First-principles data

DFT-r2SCAN run on ReB2-type MnB2 in P63/mmc, (10-10) surface finished: surface energy = 2.80 J/m2
r2SCAN+rVV10 run on SrSn3Te4 in P4/mmm, (001) surface finished: surface energy = 0.32 J/m2
DFT-r2SCAN run on CaCu5-type SrCu5 in P6/mmm, (11-21) surface finished: surface energy = 1.09 J/m2
DFT-r2SCAN run on GeSiO4 in Cmmm, (331) surface finished: surface energy = 1.49 J/m2
DFT-r2SCAN run on LiMgPtAl in F-43m, (331) surface finished: surface energy = 1.18 J/m2
DFT-r2SCAN run on monoclinic samarium iodate(100) slab in P21/c, #14 finished: surface energy = 0.29 J/m2
DFT-r2SCAN run on monoclinic ZnRuO4(11-1) slab in P2/c, #13 finished: surface energy = 0.65 J/m2
DFT-r2SCAN run on rhombohedral Mg2IrCu3(10-11) slab in R-3m, #166 finished: surface energy = 1.52 J/m2
DFT-r2SCAN run on rhombohedral Li2ZrTeO6(11-26) slab in R3, #146 finished: surface energy = 1.43 J/m2
r2SCAN+D4 run on monoclinic AsSe2(311) slab in C2/m, #12 finished: surface energy = 0.27 J/m2
DFT-r2SCAN run on tetragonal ZrRh2Cu(111) slab in P4/mmm, #123 finished: surface energy = 2.08 J/m2
r2SCAN+rVV10 run on Rb3GdBr6 in C2, (22-1) surface finished: surface energy = 0.19 J/m2
DFT-r2SCAN run on cubic Nb3In(111) slab in Pm-3n, #223 finished: surface energy = 2.00 J/m2
DFT-r2SCAN run on orthorhombic LaZn3Ge(110) slab in Cmcm, #63 finished: surface energy = 1.07 J/m2
r2SCAN+rVV10 run on hexagonal EuZn5(10-10) slab in P6/mmm, #191 finished: surface energy = 1.26 J/m2
DFT-PBEsol run on orthorhombic calcium magnesium silicide(001) slab in Pnma, #62 finished: surface energy = 0.96 J/m2
r2SCAN+rVV10 run on triclinic BiAu3(NO2)4(NO3)16(1-10) slab in P-1, #2 finished: surface energy = 0.26 J/m2
DFT-r2SCAN run on HfTaV4 in F-43m, (110) surface finished: surface energy = 2.38 J/m2
DFT-r2SCAN run on Fe4Co5Ge in C2/m, (510) surface finished: surface energy = 2.40 J/m2
r2SCAN+U run on Na2Ni7O14 in P-1, (01-1) surface finished: surface energy = 0.37 J/m2
DFT-r2SCAN run on NaCl-type scandium monoxide(211) slab finished: surface energy = 1.21 J/m2
DFT-r2SCAN run on K2ZnSiTe4 in I-42m, (301) surface finished: surface energy = 0.29 J/m2
DFT-PBEsol run on Hf15PtC8N8 in P1, (10-1) surface finished: surface energy = 2.41 J/m2
DFT-r2SCAN run on hexagonal ScMgAl(11-20) slab in P63/mmc, #194 finished: surface energy = 1.26 J/m2
DFT-r2SCAN run on tetragonal scandium tellurate(110) slab in P42/mnm, #136 finished: surface energy = 1.20 J/m2
DFT-r2SCAN run on Fe5Ir4 in I4/mmm, (211) surface finished: surface energy = 2.43 J/m2
DFT-r2SCAN run on hexagonal ThCd3(10-10) slab in P63/mmc, #194 finished: surface energy = 0.84 J/m2
r2SCAN+rVV10 run on rhombohedral CrSe7F48(10-14) slab in R-3, #148, without spin polarization finished: surface energy = 0.13 J/m2
DFT-r2SCAN run on hexagonal HoCo4Ni(10-10) slab in P-6m2, #187 finished: surface energy = 1.98 J/m2
DFT-r2SCAN run on rhombohedral Sc2AuZn16(01-12) slab in R3m, #160 finished: surface energy = 1.21 J/m2
DFT-r2SCAN run on Ti2GaC MAX phase in P63/mmc, (0001) surface finished: surface energy = 2.27 J/m2
r2SCAN+rVV10 run on GeVTe6 in C2/m, (100) surface finished: surface energy = 0.17 J/m2